{"compound": "As2Se3 glass", "system": "reaction Se-Se + HF → Se-F + H-Se of one molecule with one Se-Se bond, at one 2.33 Å bond picked as typical, with the attacked Se bonded to 1 Se and 1 As, and the leaving Se to 1 Se and 1 As at an angle of 103° to the bond", "method": "transition-state theory on r²SCAN+rVV10", "remark": "not checked against measurements; a learned potential made the glass; the highest of 2 saddles; no tunnelling or back reaction", "log10 of the prefactor in s⁻¹ (including the zero-point term, 900 °C)": 12.6}
{"compound": "gaseous P(iPr)2", "system": "name: diisopropylphosphorus", "method": "ωB97M-V//ωB97X-D3(BJ)", "remark": "not checked against measurements", "adiabatic electron affinity [eV]": 0.93}
{"compound": "cubic NiSi2", "space_group": "Fm-3m, cubic", "system": "indium diffusion via vacancies, on Si's site, paired with a vacancy of Si, rich limits set by the pure elements or spontaneous vacancies, ignoring other compounds", "method": "PBEsol on r²SCAN geometries", "remark": "the same calculation in r2SCAN missed its lab check; an upper bound; diffusion in real samples may be far faster", "activation energy of diffusion with equilibrium vacancies (Ni-rich) [eV]": 1.11, "activation energy of diffusion with equilibrium vacancies (Si-rich) [eV]": 1.79}
{"compound": "β-Si3N4(0001) with 6.0 NH2/nm² and 6.0 NH/nm²", "system": "gain peak (mostly the antisymmetric N-H stretch of weakly hydrogen-bonded NH2 bonded to Hf and Si; the lower in wavenumber of 2 such) in the infrared difference spectrum (after less before, reacting groups only, field normal to the surface, 20 cm-1 line width) of the step N-HfCl2(NH2)* + NH3 → N-HfCl(NH2)2* + HCl (earlier: HfCl4 binds at N-H and loses Cl as HCl, then NH3 replaces the grafted group's Cl with NH2, releasing HCl), 1.5 nm² cell", "method": "r²SCAN+rVV10", "remark": "such values missed their lab check in r2SCAN+rVV10; the product may have lower forms", "harmonic wavenumber [cm-1]": 3527}
{"compound": "bare Mo(110)", "system": "band of the skeletal bend at CH bonded to two C and Ru (mixed with the bend of CH bonded to two C and Ru; skeletal bend at Ru bonded to five C and four Mo; the higher in wavenumber of 2 such; 2 modes per cell) at the reacting site after the step RuCp2 → Ru(C5H5)* + C5H5*, 1.1 nm² cell", "method": "r²SCAN+rVV10", "remark": "not checked against measurements; the product may have lower forms", "infrared intensity (per cell, field normal to the surface) [km/mol]": 0.3}
{"compound": "clean Cu(100) single-crystal surface", "system": "ordered monolayer of the sulfonic acid C10H5F17O3S (R-SO3H → RSO3* + ½ H2, R = 1H,1H,2H,2H-perfluorodecyl), 2.63 molecules per nm², 1 per cell", "method": "optB88-vdW on rev-vdW-DF2 geometries", "remark": "this kind of calculation missed its lab check; such changes were mostly too negative; noisy by about 0.05 eV", "change in work function on coating [eV]": 0.11}
{"compound": "extra Rh atom in PSG with P:Si = 1:8", "system": "charge +3, mean over cells' lowest sites", "method": "r²SCAN", "remark": "this method missed its lab check; the glass is a bond-switching model", "distance from Rh to its nearest atom [Å]": 1.85}
{"compound": "MoO2Br2 + CH3CH2OH → MoO2(CH3CH2O)Br + HBr protolysis transition state in the gas phase", "system": "singlet path", "method": "ωB97X-D3(BJ)", "magnitude of the imaginary frequency [cm-1]": 661, "total Hirshfeld charge on the first reactant's atoms [e]": -0.08}
{"compound": "α-cristobalite SiO2(101) slab with 4.9 single Si–OH groups per square nanometer of surface", "system": "reaction O-Al(iBu)2* → O-AlH(iBu)* + Me2C=CH2 (β-hydride elimination; following O-H* + Al(iBu)3 → O-Al(iBu)2* + isobutane; the grafted Al is bonded to one O and one OH of the surface), 1.63 nm² cell", "method": "r²SCAN+rVV10", "Al-H distance at the transition state (a bond that the reaction forms) [Å]": 1.69, "C-H distance at the transition state (a bond that the reaction breaks) [Å]": 1.71, "Al-C distance at the transition state (a bond that the reaction breaks) [Å]": 2.05, "lower bound on the transition state's imaginary frequency [cm-1]": 606}
{"compound": "bare monoclinic ZrO2(001) substrate", "system": "ordered monolayer of the amine C4H11N (R-NH2 → RNH2*, R = butyl), 3.73 molecules per nm², 1 per cell", "method": "rev-vdW-DF2", "remark": "this kind of calculation missed its lab check; such tilts were far too large", "tilt of the tails from the surface normal [degrees]": 62}
{"compound": "the reaction Ir(CH2CHCHCH2)(Cp)* → Ir(CH2CHCHCH2)* + (Cp)* on Ir(100)", "method": "harmonic transition-state theory on rev-vdW-DF2", "remark": "this method missed its lab check on barriers; no saddle was found on the path", "log10 of the forward rate constant in s⁻¹ (200 °C)": 10.4, "log10 of the forward rate constant in s⁻¹ (300 °C)": 10.9, "log10 of the forward rate constant in s⁻¹ (400 °C)": 11.3, "log10 of the backward rate constant in s⁻¹ (300 °C, per site at unit coverages)": -26.7, "log10 of the reaction probability per collision from the gas (300 °C)": 0.0}
{"compound": "a bilayer of SnSSe (S-Sn-Se from the bottom) on HfSe2 sliding from AbC AbC to AbC BcA stacking", "system": "sites lettered from the bottom, anions in capitals, strained to a common lattice", "method": "r²SCAN+rVV10", "remark": "not checked against measurements", "lattice constant [Å]": 3.742, "biaxial strain of the HfSe2 layer [%]": -0.16, "biaxial strain of the SnSSe (S-Sn-Se from the bottom) layer [%]": 0.16, "magnitude of the electrostatic potential step across a lone SnSSe layer on this lattice [V]": 0.302, "change in the electrostatic potential step (vacuum above minus below) [mV]": -17.2, "switchable 2D polarization (half the magnitude of the change in the vertical dipole per area) [pC/m]": 0.076}
{"compound": "SiO2/GaN structure with polar interfaces", "system": "O atom (bonded to 1 Si at 1.60 Å and 1 Ga at 1.80 Å with an angle of 119°; 5.8 Å from the defect's centre; 1.1 Å into the amorphous SiO2 from the interface at the Ga face (0001) of GaN) at an O vacancy with added H (charge +1; 0.9 Å into the amorphous SiO2 from the interface at the Ga face (0001) of GaN) in a stack", "method": "HSE06 ΔSCF", "remark": "atoms' shifts narrowly missed their lab check; one small model of the interface", "core-level O 1s binding-energy shift (relative to the mean line inside the amorphous SiO2 without the defect) [eV]": -1.17}
{"compound": "zinc-blende GaAs", "system": "Vac_As-Be_Ga, charge +1, spin 1/2, about Cs symmetry, nucleus: Ga with 4 As at 2.45 to 2.48 Å, 4.04 Å from the atom with the most spin, mean of 2 alike", "method": "PBEsol on HSE06 geometries", "remark": "this charge is never the stable one; the isotropic part lacks core polarization", "isotropic ⁶⁹Ga hyperfine coupling a [MHz]": 48.5, "axial ⁶⁹Ga hyperfine coupling b (A∥ = a + 2b) [MHz]": 3.74}
{"compound": "indium gallium oxide (amorphous, 1 In per 2 Ga)", "system": "In atom (neighbours O at 2.01, 2.13, 2.14, 2.18 and 2.53 Å; nearest metal Ga at 3.06 Å; 3.88 Å from the defect) at an O vacancy (charge +2; the missing O was bonded to 2 In and 2 Ga; nearest metals In at 2.0 Å, Ga at 2.3 Å, Ga at 2.4 Å, In at 2.5 Å and In at 3.5 Å)", "method": "LAK ΔSCF on r²SCAN geometries", "remark": "not checked against measurements; a learned potential made the glass; without the cell's charged background, about 0.2 eV higher per unit of positive charge", "core-level In 3d binding-energy shift (relative to its element's mean in the defect-free film) [eV]": 0.20}
{"compound": "cubic AlNi", "space_group": "Pm-3m, cubic", "system": "Os_Al defect, rich limits set by the pure elements or spontaneous vacancies, ignoring other compounds", "method": "r²SCAN", "remark": "not checked against measurements", "solution energy (Ni-rich, Os from bulk Os) [eV]": 1.33, "solution energy (Al-rich, Os from bulk Os) [eV]": 2.38}
{"compound": "Si–Ge oxidation by H2SO5(aq) in SiGe modeled as the SiH2(OH)-GeH3 cluster", "system": "3 further explicit waters, etchant at 1 mol/L, its parts already together, multistep oxidation", "method": "PBE0-D3(BJ)/SMD//B3LYP-D4", "remark": "this method missed its lab check; no saddle was found, so a constrained structure stands in for it", "Gibbs energy of the first transition state relative to the separated reactants (Si-O forms and 2 H transfers, 25 °C) [kJ/mol]": 62.2}
{"compound": "H_i in the SiO2/Si(001) interface region under +1.5% biaxial strain", "system": "5.5 Å into the amorphous SiO2 from interface 1, bonded to 1 O at charge +1, bonded to 1 Si at charge -1", "method": "r²SCAN", "remark": "one site in one model; one charge is only metastable; its depth differs with its charge; the same calculation in HSE06 missed its lab check", "transition level above valence band of Si (0/-1) [eV]": -0.16}
{"compound": "hexagonal GeO2", "system": "S_i migration, path: the lowest for long-range travel, charge +2", "method": "r²SCAN", "remark": "a rival form or path lies close; not checked against measurements", "migration volume (positive if pressure raises the barrier) [Å³]": -6.1, "slope of the migration barrier with tensile biaxial strain in the (001) plane [meV/%]": -3, "slope of the migration barrier with tensile strain under uniaxial stress along [100] (minimum over orientations) [meV/%]": -29, "slope of the migration barrier with tensile strain under uniaxial stress along [100] (maximum over orientations) [meV/%]": 20}
{"compound": "interstitial O near the interface of amorphous Al2O3 on amorphous In3GaZn2O8", "system": "2.8 Å into the amorphous In3GaZn2O8 from interface 1, bonded to 1 In + 1 O + 1 Zn at charge +2, bonded to 1 Al + 2 In + 1 Zn at charge -2", "method": "HSE06", "remark": "one site in one model; one charge is only metastable; the glass itself may hold the carrier; not converged with the cell's size; its depth differs with its charge; this method missed its lab check", "transition level above valence band of amorphous In3GaZn2O8 (0/-1) [eV]": 2.48, "transition level below conduction band of amorphous In3GaZn2O8 (0/-1) [eV]": -0.21, "transition level above valence band of amorphous Al2O3 (0/-1) [eV]": 2.32, "transition level below conduction band of amorphous Al2O3 (0/-1) [eV]": 3.12}
{"compound": "monoclinic (P21/c) ZrO2 with Mg on 6.25% of the cation sites and Nb on 12.5% of the cation sites", "system": "stress-free, one quasi-random Zr26Nb4Mg2O64 cell", "method": "r²SCAN+rVV10", "effective coordination number of Nb": 6.1, "mean bond length of Nb [Å]": 2.028, "effective coordination number of Zr": 6.7, "mean bond length of Zr [Å]": 2.137, "effective coordination number of Mg": 6.4, "mean bond length of Mg [Å]": 2.158}
{"compound": "gas-phase oxidative addition MoCp(CO)(NO) + HBr → MoHCpBr(CO)(NO)", "method": "PW6B95-D3(BJ)//ωB97X-D3(BJ) (ωB97X-V for some structures)", "remark": "the same calculation in ωB97M-V missed its lab check on transition metals' reaction enthalpies; the path may end in a higher isomer of the product", "reaction enthalpy at 298 K [kJ/mol]": -176.6}
{"compound": "isolated O adatom on Au(100)", "method": "transition-state theory on r²SCAN+rVV10", "remark": "this method missed its lab check on barriers; only a scale, as the barrier is under 3 kT", "rate per path of hopping in the easiest direction (25 °C) [s⁻¹]": 3.1e+11, "rate per path of hopping in the easiest direction (100 °C) [s⁻¹]": 5.3e+11, "rate per path of hopping in the easiest direction (250 °C) [s⁻¹]": 9.6e+11, "rate per path of hopping in the easiest direction (400 °C) [s⁻¹]": 1.3e+12}
{"compound": "cubic Al8SbAs7", "space_group": "F-43m, cubic", "system": "Ir_Al defect, an ordered alloy, on the 16e site with 3 As + 1 Sb neighbours at a mean 2.49 Å, with the pure elements as reservoirs", "method": "r²SCAN with HSE06 band edges", "remark": "not checked against measurements", "formation energy with Fermi level in mid gap [eV]": 2.69, "most stable charge with Fermi level in mid gap [e]": 0.00}